Simulation summary

AlTiB2O6 (C2/c) / r2SCAN+U, Reuss's bound at 300 K / r2SCAN+U Reuss bulk modulus B_R at 300 K: 209.1 GPa
Cu₂ZrIn intermetallic (Fm3̄m, No. 225) / r2SCAN+rVV10 / shear modulus: 59 GPa / Young's modulus: 154 GPa
mercury cadmium selenide (HgCd₃Se₄) (P4̄3m, No. 215), (310) facet / r2SCAN+rVV10 (remark: perhaps lowered by a distortion) / E_surf: 0.5 J/m2
In2Ga2SiTe4 (C2) / HSE / calculated E_gap: 1.7 eV
potassium magnesium telluride (K₂MgTe₄) (I4̄2d, No. 122) / r2SCAN+rVV10 / bulk modulus: 15 GPa
zirconium niobium selenide (ZrNbSe₂) (P6̄m2, No. 187) / r²SCAN / formation energy from the elements: -1.1 eV/atom
LaOSe (I4₁/acd, No. 142), temperature: 900, bands: hse06, carriers: electrons, doping: 19 / phonons at Γ and the response to a field (r2SCAN) / zero-frequency dielectric constant ε(0) given to AMSET: 17.3 / effective PO phonon energy ħω_PO: 38 meV
nickel platinum oxide (NiPtO₃) (R3̄, No. 148), temperature: 300 / r2SCAN+U / relative weight of four-phonon processes in the scattering of heat-conducting phonons at 300 K (r2SCAN+U Boltzmann transport): 4.4 % / phonon mean free path at 50% cumulative lattice thermal conductivity at 300 K (BTE, r2SCAN+U): 130.5 nm